- CdCl2, 2D sheet, two layers, parallel, Cl over a deeper Cl: HSE03 electron affinity χ 3.85 eV
- Be2YNbSiGe (space group P-3m1), 2 + 2 superlattice: PBE DOS near EF (about ±0.4 eV) 0.242 states/eV per atom